Computed values

the gas-phase protolysis Nb((CH3)3CN)(N(CH3)2)3 + H2O2 → Nb((CH3)3CN)(N(CH3)2)2(OOH) + HN(CH3)2 / PW6B95-D3(BJ)//ωB97X-D3(BJ) (remark: the same calculation in ωB97M-V missed its lab check on transition metals' reaction enthalpies) / reaction enthalpy at 298 K: -67.6 kJ/mol
zinc blende ZnSe in F-43m, silver-for-zinc substitution (AgZn), in its lowest form at each charge / DD-r2SCAN (remark: not checked against measurements) / lowest principal value of the elastic dipole (positive if it expands the crystal) (charge 0): 0.4 eV / middle principal value of the elastic dipole (positive if it expands the crystal) (charge 0): 4.0 eV / highest principal value of the elastic dipole (positive if it expands the crystal) (charge 0): 4.0 eV
H-covered In0.5Ga0.5P(001) 2×2 surface, those unreacted P-H bonds that were held in place (3 per cell) around the step PH3(g) + H* → PH2* + H2(g) (at a surface P atom; with one H on each dimer), 1.3 nm² cell / finite-field PBEsol (remark: not checked against measurements; the product may have lower forms; each bond is taken as a local mode) / summed infrared intensity of their stretches (after the step, field normal to the surface): 6 km/mol
amorphous HfO2 with 6.7 OH per nm², Si atom (bonded to 2 F, and to O of the surface) of intact adsorbed SiF2, coverage 0.84 per nm² / r2SCAN ΔSCF on r2SCAN+rVV10 geometries (remark: its lab check passed, but had no case like this; one small patch, and a learned potential made the glass) / core-level Si 2p3/2 binding energy (from the vacuum level of the adsorbate-free surface, calibrated to one measured line): 106.68 eV
aqueous In(OH)2(H2O)-PH2 + OH⁻ reaction (In–P cleavage, InP cluster model), 2 further explicit waters, etchant at 1 mol/L, hydrolysis / LC-ωPBE-D3(BJ)/SMD//B3LYP-D4 (remark: this method missed its lab check; the change with temperature is unreliable; the metal has fewer neighbors than in many solids, so may react far more easily than its film; the metal may hold too few waters; ωB97M-V's barriers on metals are below measured ones) / log10 of the Eyring rate per bond in s⁻¹ (80 °C, 1 mol/L of etchant): -3.3
Ge(100)-(2×1):H with one H per dimer atom, etch step (*Ge)2(*GeH)Ge(OH) + H2O(g) + NH3(g) → (*Ge)(*GeH)Ge(OH)2 + *GeH + NH3(g) (H2O breaking the Ge-Ge back bond, with NH3 as the proton's relay), 1.28 nm² cell / transition-state theory on HSE06-D3(BJ)//r2SCAN+rVV10 (remark: r2SCAN+rVV10 missed its lab check on barriers; a barrierless path may exist) / log10 of the rate constant of crossing the barrier in s⁻¹ (from the adsorbed state, 25 °C): -20.0 / log10 of the rate constant of crossing the barrier in s⁻¹ (from the adsorbed state, 250 °C): -6.8 / log10 of the rate constant of crossing the barrier in s⁻¹ (from the adsorbed state, 600 °C): 0.3
BAs (F-43m) with C on 1.56% of the As sites (5.7×10²⁰ cm⁻³), periodic array of neutral dopants, at the undoped r2SCAN lattice / r2SCAN (remark: not checked against measurements) / change from spin-orbit coupling in the Fermi level's depth in the band (undoped host with as many holes in rigid bands): 0.062 eV
gallium(III) arsenide in F-43m, cadmium on the gallium sublattice at the As-core 30° Shockley partial dislocation, Burgers vector 1/6⟨112⟩, line along ⟨110⟩, glide plane (111), core structure: glide set, with its core atoms paired along the line, one defect per 16.0 Å of line / r2SCAN (remark: this method missed its lab check in Si; includes the potential of a charged line, which depends on the cell) / binding energy to the dislocation (positive if they attract, charge -1): 0.55 eV
hafnon (hafnium orthosilicate), iron-for-hafnium substitution (FeHf), charge -1, spin 5/2, about D2d symmetry, nucleus: O with 1 Si at 1.63 Å and 2 Hf at 2.12 to 2.27 Å, 4.49 Å from the atom with the most spin, mean of 4 alike / PBEsol on HSE06 geometries / isotropic ¹⁷O hyperfine coupling a: -0.54 MHz / axial ¹⁷O hyperfine coupling b (A∥ = a + 2b): -0.29 MHz / quadrupole coupling eQVzz/h of ¹⁷O: -2.64 MHz / net spin on the atom (in its Voronoi cell): 0.007 electrons
In-Ga-Zn oxide (amorphous, 1:4:1 metal atomic ratio), O atom (bonded to 3 Ga and 1 Zn at 1.86 to 2.26 Å), defect-free, quenched sample 3 / HSE06 on r2SCAN geometries (remark: such values missed their lab check; a learned potential made the glass) / quadrupole coupling C_Q of ¹⁷O: 3.52 MHz
As_2O≡Ga• defect near the interface of Al2O3 on cation-ended In0.5Ga0.5As(001), 0.5 Å into the In0.5Ga0.5As from interface 2, the lower cation-terminated (001) face of In0.5Ga0.5As against Al2O3, total charge 0, reaction: Ga-H + NH3 → Ga-NH2 + H2 / HISS + transition-state theory with a kT/h prefactor (remark: one path at one site in one model; not checked against measurements) / log10 of the zero-point-corrected forward rate per second (at 125 °C): -6.5 / log10 of the zero-point-corrected forward rate per second (at 400 °C): 1.7 / log10 of the zero-point-corrected reverse rate per second (at 125 °C): -3.9 / log10 of the zero-point-corrected reverse rate per second (at 400 °C): 3.2
gas-phase dissociation Pt(CO)2(py)⁺ → Pt(CO)(py)⁺ + CO, py: pyridine / ωB97M-V//ωB97X-D3(BJ) (remark: not checked against measurements; far from the other functionals) / dissociation energy at 0 K: 0.91 eV
sublimation 1/2 Ga2(C5H4N)2(Me)4(s) → GaC7H10N(g) (C5H4N has SMILES [c-]1ccccn1), molecular crystal, space group C2/c, 4 formula units per primitive cell, an ordered model of a disordered crystal / r2SCAN+rVV10//rev-vdW-DF2 (remark: the same calculation in rev-vdW-DF2 missed its lab check on differences between like compounds) / static sublimation energy (no vibrations): 176.8 kJ/mol / sublimation enthalpy at 298 K: 168.6 kJ/mol
gaseous SiEtCl, name: chloro(ethyl)silicon / binary-encounter-Bethe (BEB) theory on G0W0 levels//ωB97X-D3(BJ) (remark: not checked against measurements) / electron-impact ionization rate coefficient (Maxwellian electrons, kT = 2 eV): 4.4e-16 m³/s / electron-impact ionization rate coefficient (Maxwellian electrons, kT = 3 eV): 3.3e-15 m³/s / electron-impact ionization rate coefficient (Maxwellian electrons, kT = 5 eV): 2e-14 m³/s / electron-impact ionization rate coefficient (Maxwellian electrons, kT = 10 eV): 1e-13 m³/s
BPSG oxide with atomic ratios B/Si = 3/14 and P/Si = 2/14 (simulation cell Si28B6P4O75), reaction P-O + HCl → P-Cl + H-O of one molecule with one P-O bond, at one 1.56 Å bond picked as typical, with the attacked P bonded to 4 O, and the leaving O to 1 P and 1 Si at an angle of 138° to the bond / r2SCAN on r2SCAN+rVV10 geometries (remark: the same calculation in r2SCAN+rVV10 missed its lab check on reaction energies; the glass is a bond-switching model) / reaction energy (from the free gas and the empty glass, negative if favourable): 0.86 eV
HCO* on C2H5-precovered Ru(0001), 4.9 C2H5 nm⁻², 1.02 nm² cell / optB88-vdW//rev-vdW-DF2 (remark: the same calculation in rev-vdW-DF2 missed its lab check on clean surfaces; an adsorbed state may be short-lived; the layer has a lower arrangement that the search missed; the search may have missed a lower arrangement of the layer) / change in adsorption energy from the clean surface (positive if weaker): 0.08 eV
*CH3OH → *CH2OH + *H on Mo(321) predosed with fluorine to 10.8 atoms nm⁻², 1.11 nm² cell / harmonic transition-state theory on RPBE//rev-vdW-DF2 (remark: the reactant is unbound in this method, so this means little) / log10 of the forward rate constant in s⁻¹ (200 °C): -0.2 / log10 of the forward rate constant in s⁻¹ (300 °C): 2.0 / log10 of the forward rate constant in s⁻¹ (400 °C): 3.7
H at an interstitial site in amorphous In-Ga-Zn oxide (In:Ga:Zn = 1:3:2 at. ratio) / HSE06 (relaxed in HSE06) + transition-state theory with r2SCAN prefactors (remark: a learned potential made the glass; the activation energy is too high, to judge by measurements) / standard deviation over samples of the activation energy of the defect's diffusivity (charge +1, 100 to 400 °C): 0.16 eV
gaseous C6F6, name: hexafluorobenzene / CCSD(T)//ωB97X-D3(BJ) (remark: not checked against measurements) / anion vertical detachment energy: 1.45 eV
pristine RuAl(110), ordered monolayer of the thiol C18H38S (R-SH → RS* + ½ H2, R = octadecyl), 3.99 molecules per nm², 1 per cell / rev-vdW-DF2 (remark: this kind of calculation missed its lab check; r2SCAN+rVV10's magnetism here may be an artefact; such changes were mostly too negative) / change in work function on coating: -1.24 eV
Ru substituted on the Si site at the CoSi2 (fluorite) Σ5 (310)[001] symmetric tilt boundary, 1.12 solute atoms per nm² / PBEsol (remark: not checked against measurements; a lower structure may exist) / segregation energy from the same sort of site in bulk CoSi2 (negative if bound) (most stable site): -1.19 eV
Si(110) covered with hydrogen except at the reacting site, band of the bend of SiH bonded to three Si (4 modes per cell) at the reacting site after the step H2O(g) → OH* + H* (at two bonded surface atoms (bare Si and bare Si)), 1.3 nm² cell / r2SCAN+rVV10 (remark: the product may have lower forms) / harmonic wavenumber (intensity-weighted mean): 634 cm-1 / harmonic wavenumber with D in place of H: 478 cm-1
reaction AlCl3* → AlCl2* + Cl* on Al-terminated γ-TiAl(110) precovered with 3.7 CH3CH(CH3)O per nm², 1.37 nm² cell / rev-vdW-DF2 (remark: this method missed its lab check on clean surfaces' barriers; the layer rearranges into a higher form than its reference, and a lower one may exist; the search may have missed a lower arrangement of the layer; any barrier to entering the layer is left out; no saddle, as the path falls straight to the products) / energy of the proposed path's top relative to the gas-phase reactant: -1.62 eV
(001)-oriented ferroelectric KNbO3 film (P4mm) sandwiched between short-circuited iridium-terminated IrAl(001) electrodes, 16 cation planes thick, ending in NbO2 below and KO above, CsCl-type IrAl strained to fit the film, abrupt single-domain model, polarized toward the top interface / r2SCAN+rVV10 (remark: not checked against measurements; the electrode is strained by up to 6.1%) / out-of-plane strain in the film's middle (relative to the bulk at the same in-plane lattice): -0.4 %
borosilicate glass with an atomic ratio B:Si = 4:15 (modeled as Si30B8O72), reaction Si-O + NH3 → Si-NH2 + H-O of one molecule with one Si-O bond, mean over 3 typical bonds / r2SCAN on r2SCAN+rVV10 geometries (remark: barely checked against measurements; the glass is a bond-switching model; probably about 0.2 eV too low, to judge by coupled cluster on molecules) / transition-state energy (relative to the free gas and the empty glass): 1.76 eV
baddeleyite (zirconium oxide), fluorine-yttrium pair (FO–YZr), charge +1, spin 1/2, on the O site with 3 Zr at a mean 2.09 Å, about C1 symmetry, nucleus: Zr with 7 O at 2.07 to 2.19 Å, 2.16 Å from the atom with the most spin / PBEsol on HSE06 geometries (remark: the isotropic part is numerically unsure by about 3 MHz; the isotropic part lacks core polarization) / isotropic ⁹¹Zr hyperfine coupling a: 7.94 MHz
BBr2OH + H2O → BBr(OH)2 + HBr TS (protolysis, gas phase), singlet path / ωB97X-D3(BJ) / B-Br distance (breaking bond): 2.54 Å / B-Br Mayer bond order (breaking bond): 0.50 / H-O distance (breaking bond): 1.13 Å / H-O Mayer bond order (breaking bond): 0.55 / B-O distance (forming bond): 1.50 Å / B-O Mayer bond order (forming bond): 0.96
diffusion of the pair of substitutional Sb and a vacancy on Si sites in bulk tetragonal MoSi2 / PBEsol (remark: the same calculation in r2SCAN missed its lab check) / migration barrier: 0.97 eV
a single Ti adatom on Ir(111) under 1.5% of biaxial compression / transition-state theory on r2SCAN+rVV10 (remark: not checked against measurements) / rate per path of hopping in the easiest direction (25 °C): 770000 s⁻¹ / rate per path of hopping in the easiest direction (100 °C): 1.7e+07 s⁻¹ / rate per path of hopping in the easiest direction (250 °C): 5.7e+08 s⁻¹ / rate per path of hopping in the easiest direction (400 °C): 4e+09 s⁻¹
step in which adsorbed CH2CHCH and adsorbed O react to give adsorbed CH2CCH and adsorbed OH on Rh(100) / harmonic transition-state theory on optB88-vdW//rev-vdW-DF2 (remark: the same calculation in rev-vdW-DF2 missed its lab check on barriers) / log10 of the forward rate constant in s⁻¹ (200 °C, per site at unit coverages): 0.5 / log10 of the forward rate constant in s⁻¹ (300 °C, per site at unit coverages): 2.7 / log10 of the forward rate constant in s⁻¹ (400 °C, per site at unit coverages): 4.2 / log10 of the backward rate constant in s⁻¹ (300 °C, per site at unit coverages): -0.2
α-cristobalite SiO2(101) with 4.9 single silanols per nm², band of the O-H stretch of OH bonded to Si (one mode per cell) at the reacting site after the step Hf-O-H* + ZnEt2 → Hf-O-ZnEt* + C2H6 (earlier: HfCl4 binds at O-H and loses Cl as HCl, then H2O replaces the grafted group's Cl with OH, releasing HCl (three times)), 1.6 nm² cell / r2SCAN+rVV10 (remark: not checked against measurements; the product may have lower forms) / infrared intensity (per cell, field normal to the surface): 14 km/mol
SiH2I2 + CH3CH(CH3)OH → SiHI2OCH(CH3)2 + H2 (gas-phase protonolysis) / PW6B95-D3(BJ)//ωB97X-D3(BJ) (remark: the same calculation in ωB97M-V missed its lab check on activation energies) / activation enthalpy at 298 K (from separated reactants, singlet path): 102.6 kJ/mol